DFT results

Crystal	Symmetry	Case	Functional	Remark	Result
Ca6 N6 O1 W2	R-3	at a pressure of 6 GPa	DFT-PBEsol	-	directionally averaged hole effective mass (harmonic mean) 0.810 mₑ; median energy of optical excitations 4.686 eV
ordered Cd0.4Hg0.2Zn0.4Te	I-4m2	-	hybrid DFT (HSE06)	-	computed lowest direct band-gap energy E_dir 1.449 eV
C3 Ge4 Si5	P3m1	(0001) biaxial strain, ε = +0.8%	DFT (r2SCAN)	-	density of states N(E) averaged over approximately E_F ± 0.4 eV 0.093 states/eV per atom; ΔE vs. the undeformed cell 1.387 meV/atom; average in-plane stress (tensile positive) 1.790 GPa
Ruddlesden-Popper Ba2ZrO4	I4/mmm	-	DSH	-	computed E_gap 5.85 eV
S4 Sn1 Te1	P-1	+1% (100) biaxial strain, out-of-plane dimension fixed	HSE06+D3(BJ)	-	computed lowest direct band-gap energy E_dir 1.585 eV
Au1 Bi1 Ca1	P63/mmc	constrained to the CaAgBi lattice	DFT (r2SCAN)	-	nearest-neighbor distance averaged over all atoms 3.012 Å; mean Au-site bond distance (CN = 3) 2.794 Å
Mo1 Si1 Zr1	Pnma	(100) biaxial strain, ε = -1%	PET-OMat-S (machine-learned potential)	-	mean atomic volume 16.8 Å³ per atom
C1 Sn1	P63mc	uniaxial strain ε = +0.8% along [11-20]	HSE06@PBE	-	computed E_gap 1.54 eV
Au3 O6 Sc1	P-1	-	DFT (r2SCAN)	-	mean atomic volume 13.5 Å³ per atom
NbV5C3	P31m	-	SCAN+rVV10	-	density of states N(E) averaged over approximately E_F ± 0.2 eV 0.421 states/eV per atom
Pb4 S4 Se1 Zn1	P1	-	hybrid DFT (HSE06)	-	density ρ 6.966 g cm⁻³; nearest-neighbor distance averaged over all atoms 2.614 Å; unit-cell edge length a 4.383 Å; lattice parameter b 7.189 Å; cell parameter along the c axis 9.155 Å; mean Pb-site bond distance (CN = 4) 2.909 Å
F6 Sr1 Zr1	R-3	-	DFT (r2SCAN)	-	mean atomic volume 21.7 Å³ per atom
Al1 Ba1 Ir1 Zr1	F-43m	-	WC	-	mean atomic volume 20.4 Å³ per atom
Ag2 V3	I4/mmm	-	HISS	-	density of states N(E) averaged over approximately E_F ± 0.2 eV 0.390 states/eV per atom
Cs3AlF6	I4/mmm	-	PET-MAD-S 1.6 (machine-learned potential)	-	enthalpy of formation -3.37 eV atom⁻¹
C3 La2 Mo2	C2/m	(100) biaxial strain, ε = -1.5%	SevenNet-0 (machine-learned potential)	-	mean atomic volume 16.3 Å³ per atom
double perovskite Ba2UZnO6	-	(001) biaxial strain, ε = +3%	DFT-PBEsol	-	computed lowest direct band-gap energy E_dir 1.677 eV
Co2 Cu6 Ni3 Pt5	P1	59% unlike-species pairs, P1 ordering	hybrid DFT (HSE06)	-	computed E_gap 0.00 eV
Cd3 Pb1 Se1 Te3	Pmm2	(001) biaxial strain, ε = +1%	hybrid DFT (HSE06)	doubtful	directionally averaged hole effective mass (harmonic mean) 0.804 mₑ
TiNbW2Ru4Co8	I4mm	-	DFT (r2SCAN)	-	density ρ 11.61 g cm⁻³; nearest-neighbor distance averaged over all atoms 2.535 Å; unit-cell edge length a 5.208 Å; cell parameter along the c axis 14.60 Å; mean Ti-site bond distance (CN = 12) 2.605 Å
Cu1 P3 Pb1 Si1	Cm	-	DFT (r2SCAN)	-	density of states N(E) averaged over approximately E_F ± 0.4 eV 0.196 states/eV per atom
C1 Cl1 N1	R3m	-	r2SCAN+D4	-	directionally averaged hole effective mass (harmonic mean) 1.781 mₑ
Ag1 Cr2 Se4	Fd-3m	parallel spin configuration	BEEF-vdW	-	magnetic moment per atom 0.75 μB per atom
Ba1 Fe1 O6 Te1	P312	-	rSCAN	-	directionally averaged hole effective mass (harmonic mean) 3.920 mₑ; highest spin magnetic moment among all atomic sites 1.809 μB
Au1 Pd5 Sn4	Immm	-	MACE-MPA-0 (machine-learned potential)	-	Hill-averaged shear modulus G_H 31.44 GPa; Young's modulus E in the Hill approximation 85.23 GPa; Voigt-Reuss-Hill Poisson ratio ν_VRH 0.355; isotropic aggregate V_P 3.720 km s⁻¹; speed of sound (shear waves, polycrystal) 1.762 km s⁻¹; Debye temperature from elastic wave velocities 218.4 K
ordered Cd0.4Hg0.2Mg0.4S0.8Se0.2	C2	61% unlike-species pairs, C2 ordering	DFT-PBEsol	-	mean atomic volume 19.7 Å³ per atom
As1 P1 Sn1 Zn1	I212121	uniaxial strain ε = +1.2% along [100]	M06-SX	-	computed lowest direct band-gap energy E_dir 1.262 eV
Fe3 Mn3 Pt2	R-3m	at a pressure of 1.5 GPa	DFT-PBEsol	not the ground state	magnetic moment per atom 1.96 μB per atom
Hf1 Li2 Na2 O2 S2	C2/m	-	DFT-PBEsol	-	electron band mass 0.55 mₑ
ZrPo	P63/mmc	+1.5% uniaxial strain along [1-100], other dimensions held	DFT (r2SCAN)	doubtful	Fermi-surface average of v_F 3.463 10⁵ m/s
Hg3 K1 Rb2 Sb2	R-3m	-	DFT (r2SCAN)	-	density of states N(E) averaged over approximately E_F ± 0.2 eV 0.824 states/eV per atom
Ca1 Pd2 Sn2 Y1	P-3m1	-	DFT-PBEsol	-	bulk modulus B 63 GPa